Simulation summary

We ran B3LYP-D4/C-PCM on the aqueous oxidation of the Si-Si bond of SiH3-SiH3 (a cluster model of silicon) by HO2⁻ (with 3 extra water molecules treated explicitly, 1 mol L⁻¹ etchant, oxidation via a multistep mechanism) (remark: this method missed its lab check) and found that its Gibbs energy rise at 25 °C (between the two points that set ωB97M-V's barrier) is 59.7 kJ/mol.
When the aqueous cleavage of the Si-O bond of Si(CH3)2-O in the ring Si(CH3)2O(SiH2O)2 (a cluster model of a low-k organosilicate) by acid hydrolysis with H3O⁺ (3 further explicit waters, etchant at 1 mol/L, direct path with no adduct) is calculated with B3LYP-D4/C-PCM (remark: this method missed its lab check; probably too high, as the hydronium must stay beside the bond), the Gibbs energy rise at 25 °C (between the two points that set ωB97M-V's barrier) is 106.0 kJ/mol.